Relaxed structures from a DFT study of W on C's site in C (Fd-3m)

They can include metastable forms and reference structures, such as a clean host or a free molecule. Learned potentials proposed many of the starting structures, and made any amorphous part.

A periodic cell (C215W, charge +1, net moment 1 μB), relaxed in HSE06:
216
Lattice="0 0 10.6793 0 -10.6793 0 10.6793 0 0" pbc="T T T"
C 4.209 -6.848 0.271
C 2.021 -4.721 0.271
C 0.439 -10.239 0.444
C 4.008 -10.239 0.441
C 7.574 -10.244 0.443
C 2.221 -8.469 0.448
C 5.831 -8.495 0.44
C 9.338 -8.462 0.443
C 0.416 -6.677 0.441
C 7.573 -6.678 0.44
C 5.814 -4.892 0.441
C 9.336 -4.891 0.44
C 0.399 -3.073 0.44
C 4.008 -3.1 0.448
C 7.571 -3.107 0.443
C 2.222 -1.33 0.441
C 5.79 -1.33 0.444
C 9.335 -1.325 0.443
C 3.115 -9.353 1.334
C 6.697 -9.366 1.332
C 10.212 -9.366 1.336
C 1.268 -7.619 1.348
C 4.961 -7.619 1.32
C 8.455 -7.569 1.334
W 3.115 -5.784 1.334
C 6.692 -5.784 1.334
C 10.217 -5.784 1.334
C 8.455 -3.999 1.334
C 1.268 -3.949 1.32
C 4.961 -3.949 1.348
C 3.115 -2.216 1.334
C 6.697 -2.203 1.336
C 10.213 -2.203 1.333
C 1.332 -0.445 1.334
C 4.898 -0.445 1.334
C 8.455 -0.445 1.334
C 2.222 -10.239 2.227
C 5.79 -10.239 2.225
C 9.335 -10.244 2.225
C 0.399 -8.496 2.228
C 4.008 -8.469 2.22
C 7.571 -8.462 2.226
C 5.814 -6.677 2.227
C 9.336 -6.678 2.228
C 0.416 -4.892 2.227
C 7.573 -4.891 2.228
C 2.221 -3.1 2.22
C 5.831 -3.073 2.228
C 9.338 -3.107 2.226
C 0.439 -1.33 2.225
C 4.008 -1.33 2.227
C 7.574 -1.325 2.225
C 2.021 -6.848 2.397
C 4.209 -4.721 2.397
C 1.325 -9.36 3.121
C 4.898 -9.349 3.116
C 8.453 -9.35 3.118
C 6.686 -7.569 3.119
C 10.213 -7.574 3.124
C 8.455 -5.784 3.119
C 6.696 -3.995 3.124
C 10.223 -4 3.119
C 1.332 -2.22 3.116
C 4.905 -2.209 3.121
C 8.456 -2.219 3.118
C 3.115 -0.445 3.117
C 6.678 -0.443 3.117
C 10.231 -0.447 3.117
C 3.105 -7.604 3.154
C 1.268 -5.799 3.169
C 4.961 -5.77 3.169
C 3.125 -3.965 3.154
C 0.44 -10.241 4.009
C 4.005 -10.237 4.008
C 7.564 -10.235 4.006
C 2.22 -8.486 4.035
C 5.787 -8.455 4.005
C 9.336 -8.461 4.011
C 0.399 -6.678 4.045
C 4.008 -6.67 4.019
C 7.571 -6.676 4.012
C 2.221 -4.899 4.019
C 5.831 -4.89 4.045
C 9.338 -4.893 4.012
C 0.443 -3.114 4.005
C 4.01 -3.083 4.035
C 7.573 -3.108 4.011
C 2.224 -1.331 4.008
C 5.79 -1.328 4.009
C 9.345 -1.334 4.006
C 3.114 -9.359 4.909
C 6.675 -9.346 4.895
C 10.231 -9.348 4.897
C 1.325 -7.571 4.909
C 4.898 -7.566 4.899
C 8.453 -7.568 4.9
C 3.115 -5.784 4.902
C 6.697 -5.783 4.915
C 10.213 -5.786 4.915
C 1.332 -4.002 4.899
C 4.905 -3.998 4.909
C 8.456 -4.001 4.9
C 3.116 -2.21 4.909
C 6.678 -2.221 4.897
C 10.234 -2.223 4.895
C 1.332 -0.447 4.897
C 4.897 -0.443 4.897
C 8.455 -0.445 4.896
C 2.224 -10.241 5.791
C 5.786 -10.234 5.784
C 9.343 -10.236 5.785
C 0.44 -8.46 5.791
C 4.005 -8.458 5.787
C 7.564 -8.457 5.784
C 2.222 -6.677 5.789
C 5.79 -6.675 5.788
C 9.335 -6.676 5.794
C 0.439 -4.894 5.788
C 4.008 -4.892 5.789
C 7.574 -4.893 5.794
C 2.224 -3.111 5.787
C 5.79 -3.109 5.791
C 9.345 -3.112 5.784
C 0.444 -1.335 5.784
C 4.006 -1.328 5.791
C 7.566 -1.333 5.785
C 1.332 -9.348 6.676
C 4.897 -9.348 6.672
C 8.455 -9.346 6.674
C 3.115 -7.567 6.674
C 6.678 -7.568 6.672
C 10.231 -7.568 6.676
C 1.332 -5.784 6.674
C 4.898 -5.784 6.674
C 8.455 -5.784 6.674
C 3.115 -4.002 6.674
C 6.678 -4.001 6.676
C 10.231 -4.001 6.672
C 1.332 -2.221 6.672
C 4.897 -2.221 6.676
C 8.455 -2.223 6.674
C 3.115 -0.445 6.674
C 6.676 -0.445 6.674
C 10.233 -0.445 6.674
C 0.444 -10.234 7.564
C 4.006 -10.241 7.557
C 7.566 -10.236 7.562
C 2.224 -8.458 7.56
C 5.79 -8.46 7.557
C 9.345 -8.457 7.563
C 0.439 -6.675 7.559
C 4.008 -6.677 7.559
C 7.574 -6.676 7.554
C 2.222 -4.892 7.559
C 5.79 -4.894 7.559
C 9.335 -4.893 7.554
C 0.44 -3.109 7.557
C 4.005 -3.111 7.56
C 7.564 -3.112 7.563
C 2.224 -1.328 7.557
C 5.786 -1.335 7.564
C 9.343 -1.333 7.562
C 3.116 -9.359 8.439
C 1.332 -7.566 8.449
C 4.905 -7.571 8.438
C 8.456 -7.568 8.448
C 3.115 -5.784 8.445
C 6.697 -5.786 8.432
C 10.213 -5.783 8.432
C 1.325 -3.998 8.438
C 4.898 -4.002 8.449
C 8.453 -4.001 8.448
C 3.114 -2.21 8.439
C 6.678 -9.348 8.45
C 10.234 -9.346 8.452
C 6.675 -2.223 8.452
C 10.231 -2.221 8.45
C 1.332 -0.443 8.45
C 4.897 -0.447 8.45
C 8.455 -0.445 8.452
C 2.224 -10.237 9.34
C 5.79 -10.241 9.338
C 9.345 -10.235 9.341
C 0.443 -8.455 9.343
C 4.01 -8.486 9.312
C 7.573 -8.461 9.337
C 2.221 -6.67 9.329
C 5.831 -6.678 9.302
C 9.338 -6.676 9.336
C 0.399 -4.89 9.302
C 4.008 -4.899 9.329
C 7.571 -4.893 9.336
C 2.22 -3.083 9.312
C 5.787 -3.114 9.343
C 9.336 -3.108 9.337
C 0.44 -1.328 9.338
C 4.006 -1.331 9.34
C 7.564 -1.334 9.341
C 4.905 -9.36 10.227
C 1.332 -9.349 10.231
C 8.456 -9.35 10.23
C 3.125 -7.604 10.194
C 6.696 -7.574 10.224
C 10.223 -7.569 10.229
C 1.268 -5.77 10.179
C 4.961 -5.799 10.179
C 8.455 -5.784 10.228
C 3.105 -3.965 10.194
C 6.686 -4 10.229
C 10.213 -3.995 10.224
C 1.325 -2.209 10.227
C 4.898 -2.22 10.231
C 8.453 -2.219 10.23
C 3.115 -0.445 10.231
C 6.678 -0.447 10.23
C 10.231 -0.443 10.23

A periodic cell (C215W, charge +1, net moment 1 μB), relaxed in HSE06:
216
Lattice="0 0 10.6793 0 -10.6793 0 10.6793 0 0" pbc="T T T"
C 4.209 -6.848 0.27
C 2.021 -4.722 0.271
C 0.44 -10.239 0.443
C 4.008 -10.239 0.441
C 7.574 -10.244 0.443
C 2.222 -8.469 0.448
C 5.831 -8.496 0.44
C 9.338 -8.462 0.442
C 0.416 -6.678 0.441
C 7.574 -6.679 0.44
C 5.814 -4.892 0.441
C 9.336 -4.891 0.44
C 0.4 -3.074 0.44
C 4.009 -3.1 0.448
C 7.571 -3.107 0.442
C 2.222 -1.33 0.441
C 5.791 -1.331 0.443
C 9.336 -1.325 0.443
C 3.115 -9.353 1.334
C 6.697 -9.366 1.332
C 10.213 -9.366 1.335
C 1.269 -7.62 1.348
C 4.962 -7.62 1.32
C 8.455 -7.57 1.334
W 3.116 -5.785 1.334
C 6.692 -5.785 1.334
C 10.217 -5.785 1.334
C 8.455 -4 1.334
C 1.269 -3.95 1.32
C 4.962 -3.95 1.348
C 3.115 -2.217 1.334
C 6.697 -2.204 1.335
C 10.213 -2.204 1.332
C 1.332 -0.445 1.334
C 4.898 -0.445 1.334
C 8.455 -0.445 1.334
C 2.222 -10.239 2.227
C 5.791 -10.239 2.224
C 9.336 -10.244 2.225
C 0.399 -8.496 2.228
C 4.009 -8.469 2.219
C 7.571 -8.462 2.225
C 5.814 -6.678 2.227
C 9.336 -6.679 2.228
C 0.416 -4.892 2.227
C 7.574 -4.891 2.228
C 2.222 -3.1 2.219
C 5.831 -3.074 2.228
C 9.338 -3.107 2.225
C 0.44 -1.331 2.224
C 4.008 -1.33 2.227
C 7.574 -1.325 2.225
C 2.021 -6.848 2.397
C 4.209 -4.721 2.397
C 1.326 -9.36 3.12
C 8.453 -9.35 3.118
C 4.899 -9.349 3.116
C 6.686 -7.57 3.119
C 10.213 -7.575 3.124
C 8.455 -5.785 3.119
C 6.696 -3.995 3.124
C 10.224 -4 3.119
C 1.332 -2.22 3.116
C 4.905 -2.21 3.12
C 8.457 -2.219 3.118
C 3.115 -0.445 3.117
C 6.679 -0.443 3.117
C 10.231 -0.447 3.117
C 3.105 -7.604 3.153
C 1.269 -5.799 3.169
C 4.962 -5.771 3.169
C 3.125 -3.965 3.154
C 0.44 -10.241 4.009
C 4.006 -10.238 4.008
C 7.564 -10.235 4.006
C 2.22 -8.486 4.035
C 5.787 -8.455 4.004
C 9.336 -8.462 4.011
C 0.399 -6.679 4.045
C 4.009 -6.67 4.018
C 7.571 -6.676 4.011
C 2.222 -4.899 4.018
C 5.831 -4.891 4.045
C 9.338 -4.893 4.011
C 0.444 -3.114 4.004
C 4.01 -3.083 4.035
C 7.574 -3.108 4.011
C 2.225 -1.332 4.008
C 5.79 -1.328 4.009
C 9.345 -1.334 4.006
C 3.114 -9.36 4.908
C 6.676 -9.346 4.895
C 10.232 -9.348 4.897
C 1.326 -7.571 4.909
C 4.899 -7.567 4.898
C 8.453 -7.569 4.899
C 3.115 -5.785 4.902
C 6.697 -5.783 4.915
C 10.213 -5.786 4.915
C 1.332 -4.003 4.898
C 4.905 -3.998 4.909
C 8.457 -4.001 4.899
C 3.117 -2.21 4.909
C 6.678 -2.221 4.897
C 10.234 -2.224 4.895
C 1.333 -0.447 4.897
C 4.898 -0.443 4.897
C 8.455 -0.445 4.895
C 2.224 -10.241 5.79
C 5.786 -10.235 5.784
C 9.344 -10.236 5.785
C 0.44 -8.46 5.79
C 4.006 -8.459 5.787
C 7.564 -8.457 5.784
C 2.222 -6.678 5.788
C 5.791 -6.675 5.788
C 9.336 -6.676 5.793
C 0.44 -4.894 5.788
C 4.008 -4.892 5.788
C 7.574 -4.894 5.793
C 2.225 -3.111 5.787
C 5.79 -3.109 5.79
C 9.345 -3.112 5.784
C 0.444 -1.335 5.784
C 4.006 -1.328 5.79
C 7.566 -1.333 5.785
C 1.333 -9.348 6.675
C 4.898 -9.348 6.672
C 8.455 -9.347 6.673
C 3.115 -7.568 6.673
C 6.679 -7.568 6.672
C 10.231 -7.568 6.675
C 1.332 -5.785 6.673
C 4.898 -5.785 6.673
C 8.455 -5.785 6.673
C 3.115 -4.002 6.673
C 6.679 -4.002 6.675
C 10.231 -4.002 6.672
C 1.333 -2.222 6.672
C 4.898 -2.222 6.675
C 8.455 -2.223 6.673
C 3.115 -0.445 6.673
C 6.676 -0.445 6.673
C 10.234 -0.445 6.673
C 0.444 -10.235 7.563
C 4.006 -10.241 7.557
C 7.566 -10.236 7.562
C 2.225 -8.459 7.56
C 5.79 -8.46 7.557
C 9.345 -8.457 7.563
C 0.44 -6.675 7.559
C 4.008 -6.678 7.558
C 7.574 -6.676 7.554
C 2.222 -4.892 7.558
C 5.791 -4.894 7.559
C 9.336 -4.894 7.554
C 0.44 -3.109 7.557
C 4.006 -3.111 7.56
C 7.564 -3.112 7.563
C 2.224 -1.328 7.557
C 5.786 -1.335 7.563
C 9.344 -1.333 7.562
C 3.117 -9.36 8.438
C 6.678 -9.348 8.45
C 1.332 -7.567 8.448
C 4.905 -7.571 8.438
C 8.457 -7.569 8.448
C 3.115 -5.785 8.445
C 6.697 -5.786 8.432
C 10.213 -5.783 8.432
C 1.326 -3.998 8.438
C 4.899 -4.003 8.449
C 8.453 -4.001 8.448
C 3.114 -2.21 8.438
C 10.232 -2.221 8.45
C 1.333 -0.443 8.45
C 4.898 -0.447 8.45
C 10.234 -9.346 8.452
C 6.676 -2.224 8.452
C 8.455 -0.445 8.451
C 2.225 -10.238 9.339
C 5.79 -10.241 9.338
C 9.345 -10.235 9.341
C 0.444 -8.455 9.342
C 4.01 -8.486 9.312
C 7.574 -8.462 9.336
C 2.222 -6.67 9.329
C 5.831 -6.679 9.302
C 9.338 -6.676 9.336
C 0.4 -4.891 9.302
C 4.009 -4.899 9.329
C 7.571 -4.893 9.336
C 2.22 -3.084 9.312
C 5.787 -3.114 9.342
C 9.336 -3.108 9.336
C 0.44 -1.328 9.338
C 4.006 -1.332 9.339
C 7.564 -1.334 9.341
C 4.905 -9.36 10.227
C 8.457 -9.35 10.229
C 1.332 -9.349 10.231
C 3.125 -7.605 10.193
C 6.697 -7.575 10.223
C 10.224 -7.57 10.228
C 1.269 -5.771 10.178
C 4.962 -5.799 10.178
C 8.455 -5.785 10.228
C 3.105 -3.965 10.194
C 6.686 -4 10.228
C 10.213 -3.995 10.223
C 1.326 -2.21 10.227
C 4.899 -2.22 10.231
C 8.453 -2.219 10.229
C 3.115 -0.445 10.23
C 6.679 -0.447 10.23
C 10.231 -0.443 10.23

A periodic cell (C215W, charge -1, net moment 1 μB), relaxed in HSE06:
216
Lattice="0 0 10.6793 0 -10.6793 0 10.6793 0 0" pbc="T T T"
C 4.188 -6.858 0.254
C 2.042 -4.712 0.254
C 0.441 -10.238 0.443
C 4.007 -10.238 0.441
C 7.574 -10.243 0.444
C 2.231 -8.462 0.444
C 5.822 -8.492 0.444
C 9.342 -8.459 0.443
C 0.438 -6.669 0.444
C 7.568 -6.677 0.441
C 5.792 -4.9 0.444
C 9.342 -4.893 0.441
C 0.408 -3.078 0.444
C 4 -3.108 0.444
C 7.568 -3.111 0.443
C 2.223 -1.332 0.441
C 5.789 -1.332 0.443
C 9.336 -1.326 0.444
C 6.694 -9.364 1.331
C 10.216 -9.364 1.337
C 3.115 -9.347 1.334
C 4.94 -7.61 1.312
C 8.455 -7.567 1.334
W 3.115 -5.785 1.334
C 6.677 -5.785 1.334
C 10.232 -5.785 1.334
C 1.29 -3.96 1.312
C 8.455 -4.003 1.334
C 3.115 -2.223 1.334
C 6.694 -2.206 1.337
C 10.216 -2.206 1.331
C 1.333 -0.445 1.334
C 4.897 -0.445 1.334
C 8.455 -0.445 1.334
C 1.29 -7.61 1.356
C 4.94 -3.96 1.356
C 2.223 -10.238 2.226
C 5.789 -10.238 2.224
C 9.336 -10.243 2.224
C 0.408 -8.492 2.223
C 4 -8.462 2.223
C 7.568 -8.459 2.224
C 5.792 -6.669 2.223
C 9.342 -6.677 2.226
C 0.438 -4.9 2.223
C 7.568 -4.893 2.226
C 2.231 -3.108 2.223
C 5.822 -3.078 2.223
C 9.342 -3.111 2.224
C 0.441 -1.332 2.224
C 4.007 -1.332 2.226
C 7.574 -1.326 2.224
C 2.042 -6.858 2.413
C 4.188 -4.712 2.413
C 1.327 -9.361 3.123
C 4.894 -9.347 3.115
C 8.453 -9.348 3.116
C 6.677 -7.564 3.115
C 10.219 -7.573 3.123
C 8.455 -5.785 3.116
C 6.691 -3.997 3.123
C 10.232 -4.006 3.115
C 1.336 -2.223 3.115
C 4.903 -2.209 3.123
C 8.457 -2.222 3.116
C 3.115 -0.445 3.116
C 6.678 -0.443 3.116
C 10.231 -0.447 3.116
C 3.088 -7.619 3.174
C 1.281 -5.812 3.174
C 4.949 -5.758 3.174
C 3.142 -3.951 3.174
C 0.44 -10.242 4.008
C 4.005 -10.239 4.009
C 7.564 -10.234 4.005
C 2.224 -8.497 4.05
C 5.784 -8.453 4.003
C 9.338 -8.46 4.008
C 0.403 -6.676 4.05
C 4.004 -6.673 4.02
C 7.569 -6.675 4.009
C 2.227 -4.896 4.02
C 5.827 -4.894 4.05
C 9.341 -4.895 4.009
C 0.447 -3.116 4.003
C 4.006 -3.073 4.05
C 7.572 -3.11 4.008
C 2.225 -1.331 4.009
C 5.79 -1.328 4.008
C 9.345 -1.336 4.005
C 3.111 -9.367 4.917
C 6.675 -9.344 4.893
C 10.232 -9.348 4.896
C 1.325 -7.575 4.914
C 4.896 -7.565 4.899
C 8.453 -7.567 4.897
C 3.115 -5.785 4.903
C 6.698 -5.781 4.917
C 10.212 -5.789 4.917
C 1.335 -4.004 4.899
C 4.905 -3.995 4.914
C 8.457 -4.002 4.897
C 3.119 -2.202 4.917
C 6.678 -2.222 4.896
C 10.235 -2.225 4.893
C 1.333 -0.447 4.897
C 4.898 -0.443 4.897
C 8.455 -0.445 4.894
C 2.225 -10.245 5.794
C 5.787 -10.234 5.783
C 9.344 -10.236 5.785
C 0.44 -8.46 5.792
C 4.006 -8.461 5.788
C 7.565 -8.456 5.783
C 2.222 -6.678 5.79
C 5.791 -6.676 5.788
C 9.334 -6.675 5.794
C 0.439 -4.894 5.788
C 4.008 -4.892 5.79
C 7.575 -4.895 5.794
C 2.224 -3.109 5.788
C 5.791 -3.109 5.792
C 9.345 -3.113 5.783
C 0.444 -1.335 5.783
C 4.005 -1.325 5.794
C 7.566 -1.334 5.785
C 1.332 -9.349 6.676
C 4.898 -9.349 6.671
C 8.455 -9.346 6.673
C 3.115 -7.568 6.673
C 6.68 -7.568 6.671
C 10.23 -7.568 6.676
C 1.332 -5.785 6.673
C 4.899 -5.785 6.673
C 8.455 -5.785 6.673
C 3.115 -4.001 6.673
C 6.68 -4.002 6.676
C 10.23 -4.002 6.671
C 1.332 -2.22 6.671
C 4.898 -2.22 6.676
C 8.455 -2.224 6.673
C 3.115 -0.445 6.673
C 6.676 -0.445 6.673
C 10.233 -0.445 6.673
C 0.444 -10.234 7.564
C 4.005 -10.245 7.553
C 7.566 -10.236 7.562
C 2.224 -8.461 7.559
C 5.791 -8.46 7.555
C 9.345 -8.456 7.564
C 0.439 -6.676 7.559
C 4.008 -6.678 7.557
C 7.575 -6.675 7.553
C 2.222 -4.892 7.557
C 5.791 -4.894 7.559
C 9.334 -4.895 7.553
C 0.44 -3.109 7.555
C 4.006 -3.109 7.559
C 7.565 -3.113 7.564
C 2.225 -1.325 7.553
C 5.787 -1.335 7.564
C 9.344 -1.334 7.562
C 3.119 -9.367 8.43
C 1.335 -7.565 8.448
C 4.905 -7.575 8.433
C 8.457 -7.567 8.45
C 3.115 -5.785 8.444
C 6.698 -5.789 8.43
C 10.212 -5.781 8.43
C 1.325 -3.995 8.433
C 4.896 -4.004 8.448
C 8.453 -4.002 8.45
C 3.111 -2.202 8.43
C 1.333 -0.443 8.45
C 4.898 -0.447 8.45
C 6.678 -9.348 8.451
C 10.235 -9.344 8.454
C 6.675 -2.225 8.454
C 10.232 -2.222 8.451
C 8.455 -0.445 8.452
C 2.225 -10.239 9.338
C 5.79 -10.242 9.339
C 9.345 -10.234 9.342
C 0.447 -8.453 9.344
C 4.006 -8.497 9.297
C 7.572 -8.46 9.339
C 2.227 -6.673 9.327
C 5.827 -6.676 9.297
C 9.341 -6.675 9.338
C 0.403 -4.894 9.297
C 4.004 -4.896 9.327
C 7.569 -4.895 9.338
C 2.224 -3.073 9.297
C 5.784 -3.116 9.344
C 9.338 -3.11 9.339
C 0.44 -1.328 9.339
C 4.005 -1.331 9.338
C 7.564 -1.336 9.342
C 4.903 -9.361 10.224
C 1.336 -9.347 10.232
C 8.457 -9.348 10.231
C 3.142 -7.619 10.172
C 6.691 -7.573 10.224
C 10.232 -7.564 10.232
C 1.281 -5.758 10.172
C 4.949 -5.812 10.172
C 8.455 -5.785 10.231
C 3.088 -3.951 10.172
C 6.677 -4.006 10.232
C 10.219 -3.997 10.224
C 1.327 -2.209 10.224
C 4.894 -2.223 10.232
C 8.453 -2.222 10.231
C 3.115 -0.445 10.231
C 6.678 -0.447 10.231
C 10.231 -0.443 10.231

A periodic cell (C215W, charge -1, net moment 1 μB), relaxed in HSE06:
216
Lattice="0 0 10.6793 0 -10.6793 0 10.6793 0 0" pbc="T T T"
C 4.031 -10.242 0.446
C 7.574 -10.208 0.431
C 4.012 -6.668 0.448
C 2.223 -4.9 0.443
C 5.774 -4.877 0.449
C 4.01 -3.114 0.443
C 7.562 -3.099 0.444
C 2.249 -1.344 0.446
C 5.801 -1.328 0.437
C 0.486 -10.243 0.471
C 2.28 -8.465 0.464
C 5.779 -8.444 0.451
C 0.409 -6.627 0.481
C 7.521 -6.639 0.469
C 9.325 -4.866 0.459
C 0.448 -3.12 0.454
C 9.35 -1.364 0.487
C 9.212 -8.372 0.562
C 6.669 -9.337 1.343
C 10.222 -9.313 1.345
C 1.321 -7.57 1.326
C 4.894 -7.558 1.343
C 3.111 -5.786 1.334
C 6.652 -5.762 1.349
C 1.336 -4.008 1.339
C 4.89 -3.998 1.336
C 8.447 -3.987 1.346
C 3.125 -2.229 1.335
C 6.679 -2.214 1.333
C 4.912 -0.445 1.333
C 8.457 -0.434 1.332
C 3.147 -9.345 1.353
C 8.381 -7.518 1.422
C 10.222 -5.745 1.373
C 10.233 -2.247 1.365
C 1.368 -0.446 1.357
C 2.245 -10.235 2.236
C 5.789 -10.23 2.225
C 9.344 -10.225 2.224
C 4.016 -8.453 2.234
C 0.44 -8.447 2.229
C 2.218 -6.677 2.219
C 5.774 -6.664 2.235
C 0.439 -4.881 2.244
C 4 -4.892 2.225
C 7.556 -4.881 2.234
C 2.229 -3.118 2.223
C 5.785 -3.108 2.223
C 9.345 -3.12 2.245
C 0.454 -1.34 2.233
C 4.015 -1.336 2.22
C 7.567 -1.325 2.223
C 7.529 -8.438 2.262
C 9.323 -6.646 2.262
C 1.338 -9.343 3.114
C 4.901 -9.342 3.113
C 8.448 -9.337 3.121
C 3.111 -7.564 3.112
C 6.655 -7.557 3.135
C 10.228 -7.555 3.125
C 1.33 -5.786 3.118
C 4.887 -5.779 3.117
C 8.446 -5.767 3.137
C 3.114 -4.006 3.114
C 6.671 -3.996 3.117
C 10.233 -4.007 3.131
C 1.341 -2.232 3.114
C 4.898 -2.223 3.111
C 8.455 -2.22 3.116
C 3.129 -0.448 3.112
C 6.677 -0.441 3.112
C 10.238 -0.442 3.112
C 0.449 -10.235 3.999
C 4.016 -10.237 3.992
C 7.563 -10.232 4
C 2.226 -8.455 4.002
C 5.777 -8.45 4.003
C 9.342 -8.451 4.009
C 0.442 -6.674 4.012
C 4 -6.673 4.002
C 7.558 -6.666 4.016
C 2.224 -4.899 4.004
C 5.781 -4.89 4.005
C 9.341 -4.894 4.02
C 0.447 -3.125 4.002
C 4.007 -3.116 4.001
C 7.564 -3.111 4.004
C 2.235 -1.342 3.995
C 5.787 -1.334 3.998
C 9.346 -1.335 3.998
C 3.133 -9.349 4.873
C 6.664 -9.341 4.879
C 10.234 -9.345 4.892
C 1.331 -7.567 4.898
C 4.898 -7.563 4.883
C 8.449 -7.563 4.899
C 3.112 -5.785 4.892
C 6.671 -5.779 4.898
C 10.231 -5.791 4.907
C 1.335 -4.015 4.895
C 4.894 -4.004 4.893
C 8.453 -4.007 4.894
C 3.119 -2.231 4.89
C 6.675 -2.224 4.888
C 10.24 -2.243 4.874
C 1.348 -0.455 4.874
C 4.896 -0.446 4.882
C 8.455 -0.444 4.886
C 2.254 -10.24 5.749
C 0.452 -1.366 5.742
C 5.781 -10.238 5.763
C 9.343 -10.235 5.771
C 0.444 -8.463 5.789
C 4.027 -8.455 5.759
C 7.543 -8.454 5.763
C 2.229 -6.681 5.781
C 5.78 -6.669 5.779
C 9.343 -6.683 5.801
C 0.445 -4.906 5.792
C 4.003 -4.896 5.781
C 7.563 -4.891 5.785
C 2.229 -3.126 5.779
C 5.787 -3.114 5.78
C 9.346 -3.128 5.77
C 4.012 -1.342 5.775
C 7.565 -1.337 5.772
C 1.376 -9.357 6.628
C 3.158 -7.569 6.636
C 8.461 -2.243 6.646
C 10.263 -0.482 6.607
C 6.658 -0.445 6.648
C 4.908 -9.347 6.656
C 8.412 -9.335 6.65
C 6.663 -7.556 6.666
C 10.217 -7.601 6.711
C 1.332 -5.8 6.684
C 4.896 -5.778 6.669
C 8.447 -5.782 6.679
C 3.115 -4.011 6.671
C 6.675 -4 6.672
C 10.234 -4.013 6.674
C 1.34 -2.241 6.661
C 4.898 -2.229 6.669
C 3.13 -0.453 6.66
C 0.539 -10.307 7.411
C 4.036 -10.246 7.546
C 7.536 -10.245 7.525
C 2.31 -8.461 7.497
C 9.34 -1.358 7.519
C 5.786 -8.451 7.556
C 9.222 -8.439 7.558
C 0.45 -6.713 7.589
C 4.018 -6.67 7.554
C 7.528 -6.645 7.565
C 2.226 -4.901 7.566
C 5.776 -4.881 7.56
C 9.342 -4.898 7.568
C 0.447 -3.123 7.56
C 4.009 -3.121 7.558
C 7.569 -3.113 7.556
C 2.245 -1.363 7.551
C 5.792 -1.339 7.553
C 3.172 -9.363 8.43
C 6.672 -9.337 8.449
C 1.492 -7.564 8.39
C 4.901 -7.557 8.448
C 3.131 -2.241 8.448
C 6.681 -2.223 8.45
C 10.234 -2.233 8.448
C 1.383 -0.467 8.433
C 4.915 -0.454 8.445
C 8.412 -0.48 8.352
C 8.382 -7.52 8.452
C 3.137 -5.771 8.454
C 6.649 -5.757 8.453
C 10.222 -5.789 8.478
C 1.336 -4.012 8.454
C 4.897 -3.996 8.451
C 8.449 -3.996 8.456
W 9.999 -9.922 8.959
C 0.93 -8.6 9.203
C 2.338 -10.303 9.338
C 5.797 -10.232 9.337
C 4.028 -8.456 9.338
C 2.271 -6.662 9.336
C 5.767 -6.65 9.347
C 0.44 -4.896 9.348
C 4.012 -4.883 9.342
C 7.527 -4.854 9.349
C 2.236 -3.127 9.344
C 5.787 -3.106 9.34
C 9.344 -3.11 9.344
C 4.038 -1.359 9.339
C 7.584 -1.318 9.322
C 7.519 -8.407 9.361
C 9.23 -6.575 9.373
C 0.462 -1.371 9.365
C 10.422 -8.323 9.637
C 1.534 -9.426 10.24
C 4.909 -9.344 10.233
C 3.144 -7.561 10.237
C 6.638 -7.531 10.24
C 1.326 -5.79 10.229
C 4.889 -5.768 10.236
C 8.384 -5.714 10.248
C 3.119 -4.008 10.233
C 6.659 -3.98 10.235
C 10.231 -3.999 10.24
C 1.36 -2.244 10.238
C 4.912 -2.229 10.229
C 8.461 -2.214 10.232
C 3.176 -0.488 10.229
C 6.695 -0.432 10.222
C 8.395 -9.23 10.272
C 9.987 -7.347 10.426
C 10.292 -0.565 10.378
